DFT results

A neutral Al vacancy in SrAl2O4 (P21) was studied in r²SCAN, where its change in total cell magnetization due to one vacancy equals 1 μB.
A neutral W vacancy in 2H-WSe2 (P63/mmc) was studied in r2SCAN+rVV10, where its change in total cell magnetization due to one vacancy equals 0.00 μB.
Within r²SCAN, a neutral missing nitrogen atom (VN) in Mg3N4SiSr (I41/a) is found to have a change in total cell magnetization due to one vacancy of 1 μB.
A neutral missing carbon atom (VC) in C4Ca3Co (C2/m) was studied in r²SCAN, where its change in total cell magnetization due to one vacancy equals 0.68 μB.
A neutral missing lead atom (VPb) in HfPbSe4Tl2 (C2/c) was studied in r2SCAN+rVV10, where its change in total cell magnetization due to one vacancy equals 0.00 μB.
Within r²SCAN, a neutral missing selenium atom (VSe) in Ba2Se4Si (P21/m) is found to have a change in total cell magnetization due to one vacancy of 0.00 μB.
Within r²SCAN, a neutral missing iron atom (VFe) in Fe8MnTa3 (P3m1) is found to have a change in total cell magnetization due to one vacancy of -2.71 μB.
A neutral N vacancy in Mg2NbN3 (Cmc21) was studied in r²SCAN, where its change in total cell magnetization due to one vacancy equals 1 μB.